Crystal, System, Method, Remark, Result
a-InGaZnO (In:Ga:Zn = 10:1:1), "O atom (bonded to 3 In; 3.18 Å from the defect) at an O vacancy holding one H (charge +1; as H on metal; the missing O was bonded to 1 In, 1 Ga and 1 Zn; nearest metals Ga at 1.8 Å, Zn at 2.0 Å, In at 2.2 Å, In at 3.3 Å and In at 3.7 Å)", LAK on r2SCAN geometries, "such values missed their lab check; a learned potential made the glass; the structure isn't a minimum in HSE06; the sign means little, as η is near 1", quadrupole coupling C_Q of ¹⁷O -4.08 MHz
bare a-Al2O3, "etch step *OH + *OH → *O + H2O(g) (H2O forming from OH and a neighbouring OH; once the site has reacted with 2 HCl), site O initially bonded to H (0.97 Å), Al (1.85 Å), Al (1.88 Å) and Al (2.40 Å), breaking the 0.97 Å bond, 1.11 nm² cell", r2SCAN+rVV10, not checked against measurements; one patch of a glass that a learned potential made; the initial surface may have a lower form, activation barrier 1.48 eV; reverse barrier (from the adsorbed products) 0.23 eV
relaxed Si0.25Ge0.75(001) capped with SiO2, O atom (bonded to 2 Si at 1.62 Å with an angle of 124°; 3.3 Å from the defect's centre; 2.2 Å into the amorphous SiO2 from the interface) at a Ge dangling bond (backed by two Si and one Ge) with added F (charge 0; 0.6 Å into the Si0.25Ge0.75 from the interface) in a stack, HSE06 hybrid DFT, one small model of the interface; the alloy is an ordered stand-in, intrinsic-atomic-orbital (IAO) charge of O (ground state) -0.91 e
gaseous Sn(CH3)2, -, ωB97X-D3(BJ), -, dipole moment 0.45 D